r²SCAN predicts that an O atom (bonded to 2 In and 2 Zn; 3.61 Å from the defect) at an O vacancy (charge +2; the missing O was bonded to 1 In, 1 Ga and 1 Zn; nearest metals In at 2.6 Å, Zn at 2.7 Å, Zn at 2.8 Å, Ga at 2.9 Å and In at 3.1 Å) in amorphous InGaZnO4 quenched at 270 K/ps (remark: not checked against measurements; a learned potential made the glass; includes a lasting rearrangement of the glass; without the cell's charged background, about 0.2 eV higher per unit of positive charge; with the core hole its sign may differ) has an O 1s binding energy shift in the initial-state approximation, relative to the O mean in the pristine film of 0.10 eV and an O 1s binding energy shift in the initial-state approximation, relative to the same atom without the defect of 0.09 eV.

RPBE//rev-vdW-DF2 gives the formation of SiH2OC(CH3)(CHC(CH3)(O))* and H* from SiH3OC(CH3)(CHC(CH3)(O))* on MnP-structured RhSi(011) terminated by Si atoms (axes chosen so that b < a < c) (remark: a lower, chelated state may have been missed; the saddle is mainly another motion than the bond's breaking) an activation barrier relative to the adsorbed reactant of 0.03 eV.